Calculated properties

Within WC, LiSc2TaO6 (space group No. 146) is found to have an energy of formation of -3.34 eV/atom.
Within r2SCAN meta-GGA, HgPb3S2Se2 (space group No. 25) is found to have a volume of 26.7 Å³/atom.